compound	system	theory	remark	Ti–C distance in the transition state, breaking bond [angstrom]	abs(ν$_{imag}$) at the TS, rigid slab [cm-1]	net QTAIM charge on the adsorbate in the transition state [e]	change in forward activation energy on including zero-point energy [eV]
reaction Ti(CH3CH(CH2)CH3)CpCl2* → TiCpCl2* + CH3CH(CH2)CH3* on Al-terminated γ-TiAl(110)	-	rev-vdW-DF2	a lower path, on which other bonds change too, may exist	4.13	41	-1.59	-0.03
surface step Ti(C$_6$H$_6$)$_2$* → Ti(C$_6$H$_6$)* + C$_6$H$_6$* on Si-terminated C54-TiSi$_2$(111) with a preadsorbed H coverage of 13.2 nm⁻²	1.82 nm² of surface per periodic cell	rev-vdW-DF2	the layer has a lower arrangement that the search missed; the surface itself rearranges; counts from the reactant's rearranged layer; the search may have missed a lower arrangement of the layer; may include a further rebuilding of the surface; DFT didn't follow the whole path; the saddle is mainly another motion than the bond's breaking	2.31	85	0.78	0.06